Calculated properties

Task: estimate the rMS-RPBEl result for hexagonal TaZn3 (P-6m2, No. 187).
Answer: DOS within ~0.4 eV of E_F 0.509 states/eV per atom

Task: estimate the DFT-r2SCAN result for MnPd6Bi (P4/mmm).
Answer: length of lattice vector a 4.016 Å, unit cell dimension c 7.985 Å, D_calc 11.64 g/cm3, avg. NN distance r_NN 2.781 Å and mean separation ⟨d⟩ between bismuth and its 12 closest neighbors 2.882 Å

Q: What does DFT-PBEsol give for manganese substituting for iron in tetragonal FeRh3Al2 (P4/mmm, No. 123) (1 in every 4 substituted)?
A: The DOS within ~0.4 eV of E_F is 0.490 states/eV per atom, the spin polarisation of the electronic states near the Fermi level is -42.93 %, the net spin magnetization integrated over the cell is 17.15 μB and the maximum local spin moment is 3.741 μB.

Task: estimate the SevenNet-l3i5 (machine-learned potential) result for rhombohedral Sc4C2F (R-3m, No. 166).
Answer: G_VRH 48.14 GPa, VRH Young's modulus 124.0 GPa, C11 203.1 GPa, C12 56.04 GPa, C13 50.62 GPa and C33 164.1 GPa

Task: estimate the DFT-PBEsol result for tetragonal Cs4PtO4 (I4/m, No. 87).
Answer: K_0 23 GPa

Task: estimate the DFT (LDA) result for IrAl3 (P63/mmc).
Answer: DOS within ~0.4 eV of E_F 0.225 states/eV per atom

Q: What does DFT-r2SCAN give for the (001) facet of tetragonal Hf4TiN4 (I4/m, No. 87) (slab thickness = 6.8 Å)?
A: The work function φ is 2.87 eV.

Task: estimate the DFT-PBEsol result for the (10-10) facet of hexagonal CrGe (chromium monogermanide) (P6/mmm, No. 191) (slab thickness = 18.6 Å).
Answer: surface energy σ 2.05 J/m^2

Q: What does DFT-HSE06 give for the (100) facet of orthorhombic Mo3CoNi2Si3 (Imm2, No. 44) (slab thickness = 7.4 Å)?
A: The DOS within ~0.2 eV of E_F is 0.348 states/eV per atom.

Task: estimate the DFT-PBEsol result for a neutral gallium-on-manganese antisite defect in orthorhombic MnCo4Ga3 (Pmmm, No. 47) (cell size N_atoms = 32).
Answer: DOS within ~0.4 eV of E_F 0.591 states/eV per atom, spin polarisation of the electronic states near the Fermi level 26.77 %, net spin magnetization integrated over the cell 14.03 μB and maximum local spin moment 2.979 μB

Q: What does r2SCAN+SOC give for a neutral yttrium monovacancy (20-fold site) in monoclinic Y3Ir7Ni2 (C2/m, No. 12) (cell size N_atoms = 36)?
A: The DOS within ~0.4 eV of E_F is 0.864 states/eV per atom.

Q: What does BEEF-vdW give for orthorhombic Sc2Co3Cu4 (Fmmm, No. 69)?
A: The magnetic moment is 0.33 μ_B/atom.

Task: estimate the DFT-PBEsol result for Al substituting for Ge in SnGe4SiN8 (I-4) (1 in 8).
Answer: net spin magnetization integrated over the cell 1 μB and maximum local spin moment 0.095 μB

Task: estimate the SCAN result for the (100) facet of orthorhombic Al2PAs (Pca2_1, No. 29) (slab thickness = 10.2 Å).
Answer: electron affinity (EA) 4.11 eV

Task: estimate the DFT-r2SCAN result for cubic RuPdAs (F-43m, No. 216).
Answer: atomic volume 15.8 Å3/atom

Task: estimate the HISS result for a (101) film of Sc2ZrGa2 (about 12 Å thick (on the ordered crystal's own axes), with Al for the outermost Ga).
Answer: work function φ 3.51 eV